First-principles data

| Compound | Symmetry | System | Method | Remark | Result |
|---|---|---|---|---|---|
| Zn<sub>3</sub>Mg<sub>2</sub>SSe<sub>4</sub> | Cm, #8 | - | HSE06 | - | E<sub>f</sub> -1.10 eV per atom |
| In<sub>2</sub>SbBi | I-42d, #122 | - | r2SCAN | - | lowest zone-center optical phonon frequency (negative if imaginary) 30.27 cm-1 |
| GeSb2STe3 | R3m | - | r2SCAN | doubtful: the gap is so narrow that the bands may be inverted | hole effective mass (harmonic mean over directions) 0.115 m0 |
| HgBa<sub>2</sub>O<sub>3</sub> | R-3m, #166 | - | mTASK | - | theoretical minimum direct band gap 3.961 eV |
| ZnCd<sub>2</sub>MgTe<sub>4</sub> | Pmm2, #25 | - | PBEsol | doubtful | static dielectric constant ε<sub>0</sub> 10.6 |
| PbGeSi<sub>4</sub> | P3m1, #156 | - | PBEsol | without LO-TO splitting | maximum zone-center phonon frequency (no LO-TO splitting) 459 cm-1 |
| AlRuSr<sub>2</sub>O<sub>6</sub> | Fm-3m, #225 | (001) in-plane biaxial strain of +1.5%, no out-of-plane cell relaxation | PBEsol | not the ground state | electronic DOS in a window of about ±0.2 eV centered on the Fermi energy 0.297 states/eV per atom; spin polarisation near the Fermi level 12.68 %; largest local magnetic moment (spin contribution) 1.386 Bohr magnetons; strain energy 6.157 meV/atom; mean in-plane stress (negative in compression) 5.684 GPa |
| Au<sub>3</sub>Pt | C2/m, #12 | +2.4% (001) biaxial strain | optB88-vdW | - | mean magnitude of the group velocity on the Fermi surface 7.948 10⁵ m/s; strain energy 5.603 meV/atom; mean in-plane stress (negative in compression) 1.893 GPa |
| InRh<sub>2</sub>Fe | P4/mmm, #123 | - | r2SCAN | - | mean atomic volume 14.9 Å³ per atom |
| CaPdBi | F-43m | - | LDA | - | electronic DOS in a window of about ±0.2 eV centered on the Fermi energy 0.698 states/eV per atom; mean magnitude of the group velocity on the Fermi surface 4.775 10⁵ m/s; Voigt–Reuss–Hill shear modulus 28.24 GPa; Young's modulus (Voigt–Reuss–Hill average) 74.98 GPa; c<sub>11</sub> 122.1 GPa; c<sub>12</sub> 47.67 GPa |
| MoBaAsO<sub>6</sub> | P312, #149 | - | PBEsol+U | - | mean atomic volume 14.5 Å³ per atom |
| NaK<sub>2</sub>H<sub>2</sub>F | Cm, #8 | +1.2% (001) biaxial strain | PET-MAD-S 1.6 (machine-learned potential) | - | strain energy 0.763 meV/atom; mean in-plane stress (negative in compression) 0.541 GPa |
| InK<sub>2</sub>Br<sub>5</sub> | C2, #5 | - | LDA | - | theoretical bandgap energy 2.54 eV |
| AlGa<sub>5</sub>P<sub>4</sub>As<sub>2</sub> | P3m1, #156 | ε_[11-20] = +1%, uniaxial | M06-SX | - | theoretical minimum direct band gap 1.716 eV |
| Ca2ZnO3 | Cc | - | PBEsol | - | E<sub>f</sub> -2.35 eV per atom |
| Bi<sub>2</sub>SrBaO<sub>2</sub>Se<sub>3</sub> | Cm, #8 | - | SevenNet-l3i5 (machine-learned potential) | - | bulk modulus B<sub>0</sub> 31 GPa |
| CdTi<sub>3</sub> | P6<sub>3</sub>/mmc, #194 | - | LDA | - | theoretical bandgap energy 0.00 eV |
| half-Heusler SnPdHf | F-43m, #216 | -1.2% (111) biaxial strain | r2SCAN | - | strain energy 5.083 meV/atom; mean in-plane stress (negative in compression) -3.256 GPa |
| ordered GeSe<sub>0.5</sub>S<sub>0.5</sub> | Pmc2<sub>1</sub>, #26 | - | rVV10 | - | mean atomic volume 23.6 Å³ per atom |
| Cu3VSe3Te | R3m | - | r2SCAN | - | lowest zone-center optical phonon frequency (negative if imaginary) 71.15 cm-1 |
| GeS (germanium(II) sulfide) | P3m1, #156 | - | r2SCAN+rVV10 | doubtful: it relaxed to a cell whose proportions differ from the given one's by over 8%; without LO-TO splitting | maximum zone-center phonon frequency (no LO-TO splitting) 376 cm-1 |
| SrZrP2O8 | P-3 | - | SevenNet-l3i5 (machine-learned potential) | without LO-TO splitting | maximum zone-center phonon frequency (no LO-TO splitting) 1141 cm-1 |
| LaCuSnS3 | P21/m | +1% biaxial strain in the (001) plane | CHGNet 0.3.0 (machine-learned potential) | - | mean atomic volume 25.0 Å³ per atom |
| SnIr<sub>3</sub>V<sub>2</sub> | P4/mmm, #123 | - | vdW-DF2 | - | E<sub>f</sub> -0.23 eV per atom |
| ZnPt<sub>5</sub>Se | P4/mmm, #123 | - | r2SCAN | - | E<sub>f</sub> -0.20 eV per atom |
| SrAs<sub>2</sub>O<sub>6</sub> | C2/m, #12 | - | DSH | - | theoretical minimum direct band gap 6.123 eV |
| MgYB<sub>4</sub> | P6/mmm, #191 | SL with (m, n) = (1, 1) | PET-OMAD-S (machine-learned potential) | - | Voigt–Reuss–Hill shear modulus 114.1 GPa; Young's modulus (Voigt–Reuss–Hill average) 266.4 GPa; c<sub>11</sub> 340.0 GPa; c<sub>12</sub> 26.88 GPa; c<sub>13</sub> 47.40 GPa; c<sub>33</sub> 280.7 GPa |
| MoC (molybdenum monocarbide) | Cmcm, #63 | external pressure of 12 GPa | PBEsol+DMFT | - | max. long-lived d moment (PM state) 0.083 Bohr magnetons; largest equal-time local magnetic moment of any d shell 1.716 Bohr magnetons; quasi-particle mass in units of the bare band mass 1.073 |
| GaGeS | R-3m, #166 | - | ωB97X | - | theoretical minimum direct band gap 5.496 eV |
| ThCdF<sub>6</sub> | Fm-3m, #225 | - | HISS | - | c<sub>44</sub> 7.38 GPa; ν (Hill average) 0.357 |
| Ga<sub>2</sub>InP<sub>3</sub> | I-4m2, #119 | -1.2% (001) biaxial strain | r2SCAN | - | a 3.902 angstrom; unit-cell parameter c 17.08 angstrom; calculated density 4.433 g/cm^3; average nearest-neighbor distance 2.390 angstrom; shortest In nearest-neighbour distance 2.515 angstrom; first-shell In bond distance (max.) 2.515 angstrom |
| CaYCuAl | F-43m | on the lattice of CaYCuGa | WC | - | electronic DOS in a window of about ±0.2 eV centered on the Fermi energy 0.624 states/eV per atom; mean magnitude of the group velocity on the Fermi surface 4.541 10⁵ m/s |